Calculations on titanium diffusion along the CSL heterointerface of Cu(111) and β-phase Si3N4(0001) (periodic interface cell with 9:1 surface cells, 0° between the lattices, Si3N4 strain -0.3% × -0.3%) with DFT-PBEsol (remark: the same calculation in r2SCAN missed its lab check; an idealized interface) yield a Ti_Cu–V_Cu pair migration barrier along [-101] of 1.51 eV and a Ti_Cu–V_Cu pair migration barrier along [1-21] of 1.51 eV.